mTASK run on tusionite (MnB₂SnO₆) finished: largest on-site spin moment = 4.720 μ_B
AM05 run on NiAgSO₄F [P1̄] finished: largest on-site spin moment = 1.579 μ_B
r²SCAN run on CuY₂S₂Te₂O₁₄ [P1̄] finished: largest on-site spin moment = 0.698 μ_B
HSE06 run on palladium cobalt copper oxide (Pd₂CoCuO₄) [P2/m] finished: largest on-site spin moment = 0.962 μ_B